First-principles data

Calculations on the WF<sub>6</sub>/β-Si<sub>3</sub>N<sub>4</sub>(0001) adsorption system, bare surface (coverage 0.67 per nm², reacted: split into WF4 (on N and Si) and 2 × F (on Si), 2 W-F bonds opened) with r²SCAN+rVV10 (remark: the surface is metastable, as it has a lower form) yield a nonlocal dispersion term of the adsorption energy of -0.43 eV.

With r²SCAN+rVV10, we obtain for F<sub>2</sub> on clean TiN(100) (coverage 0.86 per nm², reacted: split into 2 × F (on Ti), 1 F-F bond opened) a nonlocal dispersion term of the adsorption energy of -0.09 eV.

Calculations on F<sub>2</sub> on Si(100)-(2×1) where every dimer carries one OH on one atom and one H on the other, the OH always on the same side of the row (coverage 0.85 per nm², reacted: split into 2 × F (on Si), 1 F-F bond opened) with r²SCAN+rVV10 yield a nonlocal dispersion term of the adsorption energy of -0.12 eV.

Calculations on SiMe2(NMe2)2 adsorbed on bare monoclinic WO3(001) (coverage 0.92 per nm², intact) with r²SCAN+rVV10 (remark: the gap nearly closes, so it's sensitive to the cell and method) yield a nonlocal dispersion term of the adsorption energy of -0.52 eV.